First-principles data

Calculations on the point defect Ta(V) in L12 VRh₃ (1 in 8) with hybrid DFT (HSE06) yield an energy of substitution of -1.07 eV.
Calculations on a neutral Al-on-Mn antisite in FeMnAl2 (P4/mmm) (32-atom cell, from the pure elements) with PET-OMat-S (machine-learned potential) yield a defect formation energy of 0.69 eV.